DFT results

Within r2SCAN, a neutral Sn vacancy (next to 3 Ge and 1 Si) in Sn3Ge5Si4 [P3m1] (36-atom cell) is found to have an average nearest-neighbor outward relaxation at the defect site of -0.736 Å and a largest displacement of a host atom of 2.582 Å.
Within PBEsol, a neutral Ti-on-Mg antisite (site 1 of 2) in Mg2TiGeO6 [R3] (40-atom cell) is found to have an average nearest-neighbor outward relaxation at the defect site of -0.044 Å and a largest displacement of a host atom of 0.087 Å.